First-principles data

Within HSE06, Ti substituting for V in VW2 in I4/mmm (1 in 9) is found to have a density of states within about 0.4 eV of the Fermi energy of 0.496 states/eV per atom.
Magnesium-site lithium (next to 1 Au, 8 Mg and 3 Pt) in Mg$_{7}$Pt$_{2}$Au$_{2}$ in Imm2 (2.86% Li) was studied in r²SCAN, where its density of states within about 0.4 eV of the Fermi energy equals 0.326 states/eV per atom.
Pd$_{4}$Ni$_{5}$ in I4/mmm was studied in HSE06, where its density of states within about 0.4 eV of the Fermi energy equals 0.404 states/eV per atom, its spin polarization near the Fermi level equals -47.09 % and its highest spin moment of any atom equals 1.025 Bohr magnetons.
Within OFR2, a neutral vacant niobium site (next to 4 Nb and 4 W) in Nb$_{5}$W in Cmmm (24-atom cell) is found to have a density of states within about 0.4 eV of the Fermi energy of 1.193 states/eV per atom.
Arsenic-site antimony in BaLaNi$_{2}$As$_{2}$ in P-3m1 (1 in 8) was studied in r²SCAN, where its density of states within about 0.4 eV of the Fermi energy equals 0.609 states/eV per atom.
MgNi$_{4}$As$_{2}$ in P4$_{2}$/mnm was studied in HSE06, where its density of states within about 0.4 eV of the Fermi energy equals 0.396 states/eV per atom.
Molybdenum-site rhenium (14-fold site) in Ta$_{2}$Mo$_{3}$ in I4/mmm (1 in 15) was studied in AM05, where its density of states within about 0.4 eV of the Fermi energy equals 0.511 states/eV per atom.
Within PBEsol, carbon-site germanium in Yb$_{3}$InC in Pm-3m (1 in 7) is found to have a density of states within about 0.4 eV of the Fermi energy of 5.506 states/eV per atom.
Within MGGAC, Nb substituting for Hf in HfTe3 in P21/m (1 in 8) is found to have a density of states within about 0.4 eV of the Fermi energy of 0.239 states/eV per atom.
A neutral S vacancy (site 5 of 8) in Ta2WVS8 in P3m1 (36-atom cell) was studied in HSE06+D3(BJ) (remark: doubtful: the cells may be in different spin or electronic states, so their differences needn't come from the stated change), where its density of states within about 0.4 eV of the Fermi energy equals 0.157 states/eV per atom, its spin polarization near the Fermi level equals -50.53 %, its total spin magnetic moment of the cell equals 6.245 Bohr magnetons and its highest spin moment of any atom equals 0.477 Bohr magnetons.
Platinum-site nickel (next to 6 Cu, 2 In and 4 Pt) in Pt$_{3}$Cu$_{2}$In in C2/m (1 in 18) was studied in r²SCAN, where its density of states within about 0.4 eV of the Fermi energy equals 0.401 states/eV per atom.
ZrFe$_{4}$Si$_{2}$ in P4$_{2}$/mnm was studied in HISS, where its density of states within about 0.4 eV of the Fermi energy equals 0.332 states/eV per atom, its spin polarization near the Fermi level equals -21.49 % and its highest spin moment of any atom equals 3.089 Bohr magnetons.
Aluminum-site indium (site 2 of 2) in Al$_{4}$Zr$_{2}$C$_{5}$ in R-3m (25% In) was studied in r²SCAN, where its density of states within about 0.4 eV of the Fermi energy equals 0.129 states/eV per atom.
Within r²SCAN+rVV10, platinum-site indium in fct CoPt (1 in 16) is found to have a density of states within about 0.4 eV of the Fermi energy of 0.813 states/eV per atom, a spin polarization near the Fermi level of -65.61 %, a total spin magnetic moment of the cell of 38.45 Bohr magnetons and a highest spin moment of any atom of 2.173 Bohr magnetons.
Within AM05, a neutral Ge vacancy (site 2 of 6) in PbSi5Ge6 in P3m1 (36-atom cell) is found to have a density of states within about 0.4 eV of the Fermi energy of 0.180 states/eV per atom.
Neutral interstitial arsenic in Sc$_{3}$AsS$_{2}$ in Immm (30-atom cell) was studied in r²SCAN+rVV10, where its density of states within about 0.4 eV of the Fermi energy equals 0.401 states/eV per atom.